Computed values

Calculations on tetragonal AuCl2Li (space group I-42d) with r²SCAN+D3(BJ) yield a formation energy of -1.01 eV per atom.
With r2SCAN meta-GGA, we obtain for tetragonal ordered AlAs0.5P0.25Sb0.25 (space group I-4) a formation energy of -0.54 eV per atom.
With r2SCAN meta-GGA, we obtain for Ti4Ta4CrMo (space group P-1) a formation energy of 0.02 eV per atom.
With SevenNet-l3i5 (machine-learned potential), we obtain for hexagonal C3SeZn3 (space group P-6m2) a formation energy of 0.50 eV per atom.